MgZn2S3 (Cmc21), (100) surface; band alignment in G0W0 (on r2SCAN's bands); E_vac − E_VBM at the G0W0 level 7.77 eV
orthorhombic Y₂AgTe (Cmcm), neutral silver vacancy; r2SCAN+rVV10; ΔM_tot per vacancy 1.07 μ_B
monoclinic BiRuSe (P2₁/c); DFT-HSE06; computed smallest direct gap 1.04 eV
orthorhombic MgZnSeS (Pna2₁); r2SCAN+rVV10; heat of formation -1.21 eV atom⁻¹
triclinic Ba₈Sr₇Bi₈In₈IrO₄₈ (P1); DFT-PBEsol; heat of formation -1.90 eV atom⁻¹
orthorhombic ZrTa₃C₄ (Cmmm), (201) slab; DFT-r2SCAN; surface energy 1.73 J/m²
hexagonal ScCo₂Ga₃ (P6/mmm); DFT-PBEsol; modulus of rigidity (G) 61 GPa; Young's modulus (Y) 161 GPa
L11 PdPt (R3̄m), (011̄5) slab; DFT-r2SCAN; WF 5.15 eV
wurtzite MgTe (P63mc); RPBE (remark: +5.13 eV on another face); C adsorption energy (RPBE) 5.38 eV
1T-zirconium disulfide, zirconium-site manganese; r2SCAN+rVV10, against HSE06's band edges; acceptor level position above E_v 1.00 eV; distance of the deepest charge transition level from the closer band edge 0.68 eV
monoclinic Ag₂ZnSiTe₂Se₂ (C2); DFT-HSE06; computed smallest direct gap 1.25 eV; bandgap calculated with spin–orbit coupling (SOC) 1.12 eV
trigonal Pd₆S (P3̄1c), (0001) slab; DFT-r2SCAN; r2SCAN molecular adsorption energy of H₂O -0.45 eV
rhombohedral Nb₈Rh (R3̄), (32̄1̄2) slab; DFT-r2SCAN; WF 3.75 eV
monoclinic BaBiBS₄ (C2/m), (100) slab; DFT-r2SCAN; surface energy 0.14 J/m²
rhombohedral P₂Te₃ (R3̄m); HSE06+D3; heat of formation 0.18 eV atom⁻¹
tetragonal magnesium niobate (P4̄2₁m); HSE06 (on a learned potential's structures, which DFT didn't relax again where its forces were small, with any size correction from that potential's own relaxations, and in HSE06's lattice) (remark: here with no correction for the supercell's size); V_O diffusion barrier E_mig for transport in all three directions at the HSE06 level 2.84 eV